PBE gives RuCo (space group P-3m1) (on the lattice of RuRh) a Drude plasma energy ħω_p along the c axis of 5.834 eV, a ρ × λ (directional average) of 6.245 10⁻¹⁶ Ω m², a basal-plane ρλ of 6.547 10⁻¹⁶ Ω m² and a ρλ product along [001] of 5.717 10⁻¹⁶ Ω m².
PBEsol predicts that CoCu₃ (space group I4/mmm) has a Drude plasma energy ħω_p along the c axis of 5.823 eV, a ρ × λ (directional average) of 8.212 10⁻¹⁶ Ω m², a basal-plane ρλ of 8.616 10⁻¹⁶ Ω m² and a ρλ product along [001] of 7.506 10⁻¹⁶ Ω m².
PBE gives NiCo₂Ag (space group P4/mmm) a Drude plasma energy ħω_p along the c axis of 6.436 eV, a ρ × λ (directional average) of 6.611 10⁻¹⁶ Ω m², a basal-plane ρλ of 7.353 10⁻¹⁶ Ω m² and a ρλ product along [001] of 5.500 10⁻¹⁶ Ω m².
PBE gives Co₂Pd (space group I4/mmm) a Drude plasma energy ħω_p along the c axis of 5.315 eV, a ρ × λ (directional average) of 7.292 10⁻¹⁶ Ω m², a basal-plane ρλ of 6.041 10⁻¹⁶ Ω m² and a ρλ product along [001] of 12.45 10⁻¹⁶ Ω m².